Simulation summary

r²SCAN+rVV10 run on non-crystalline HfSiO4, reaction Hf-O + H2 → Hf-H + H-O of one molecule with one Hf-O bond, one bond chosen as representative, 2.06 Å long, coordination 6 O at the attacked Hf and 3 Hf at the leaving O, angles to the bond at that O 111° and 115° (remark: this method missed its lab check on reaction energies; a learned potential made the glass; other bonds change too; the search is unsure in glasses with a metal; the attacked bond doesn't fully break) finished: reaction energy ΔE referenced to the isolated molecule and the bare glass, negative if favorable = 1.22 eV
DLPNO-CCSD(T)/CBS//B3LYP-D4 plus ωB97M-V/SMD solvation run on attack of HF2⁻ on Si(OH)3-CH2SiH3 (a cluster representing SiC or SiCO) with Si–C cleavage in water, 3 additional explicit water molecules, 1 M etchant, associative mechanism (remark: this method missed its lab check; the change with temperature is unreliable) finished: log10 of the Eyring rate constant per bond (s⁻¹) at 80 °C and 1 M etchant = -10.2
r²SCAN+rVV10 + harmonic transition-state theory on rescaled r²SCAN geometries and vibrations run on TaC (Fm-3m), O interstitial migration, H2O and H2 partial pressures of 1 bar each, dilute-solution approximation, compound formation neglected (remark: not checked against measurements) finished: common logarithm of the permeability coefficient in atoms per metre per second at 100 °C = -49.4, common logarithm of the permeability coefficient in atoms per metre per second at 400 °C = -18.3, common logarithm of the permeability coefficient in atoms per metre per second at 800 °C = -3.7
GGA-PBEsol run on Al on Ti's site in a stack of monoclinic HfO2(010) between TiN(001) electrodes, in the electrode's outer plane at interface 1, at a site bonded to 5 N + 1 O, 9.4×10¹³ per cm² (remark: one site in one model; not checked against measurements) finished: E_f(EF = electrode Fermi level) vs. fcc Al and hcp Ti = 1.60 eV
LAK on r²SCAN geometries run on amorphous ternary oxide containing gallium and zinc in a mole ratio of 1 to 5, O atom (bonded to 4 Zn; 3.44 Å from the defect) at interstitial H (charge -1; as H on metal; nearest metals Zn at 1.6 Å, Zn at 1.7 Å, Zn at 2.2 Å, Zn at 2.8 Å and Zn at 3.2 Å) (remark: such values missed their lab check; a learned potential made the glass; usually not the lowest form at this charge; includes a lasting rearrangement of the glass) finished: ¹⁷O quadrupolar coupling constant C_Q = 1.59 MHz
optB88-vdW//rev-vdW-DF2 run on the reaction chain-C6* → CCCCC* + C* on Rh(111), chain-C6: a chain of bare carbon atoms (remark: the same calculation in rev-vdW-DF2 missed its lab check) finished: forward activation barrier from the adsorbed reactant = 1.32 eV
transition-state theory on HSE06-D3(BJ)//r²SCAN+rVV10 run on otherwise H-covered 4H-SiC(11-20), reaction H(g) + Cl* → HCl(g) (abstraction by a radical) at a surface Si atom, a neighbouring C bears H, 1.07 nm² cell (remark: r2SCAN+rVV10 missed its lab check on barriers) finished: log10 of the rate in s⁻¹ per unoccupied site for gas-phase reactant at 1 Torr crossing the barrier at 1100 °C = 3.3, log10 of the rate in s⁻¹ per unoccupied site for gas-phase reactant at 1 Torr crossing the barrier at 1350 °C = 3.7, log10 of the rate in s⁻¹ per unoccupied site for gas-phase reactant at 1 Torr crossing the barrier at 1600 °C = 4.0
r²SCAN run on amorphous oxide with a metal composition of In:Ga:Zn = 3:1:1, O atom (bonded to 4 In and 1 Zn at 2.24 to 2.38 Å), no defects, quench #3 (remark: such values missed their lab check; a learned potential made the glass) finished: ¹⁷O quadrupolar coupling constant C_Q = -2.93 MHz, EFG asymmetry parameter η = 0.41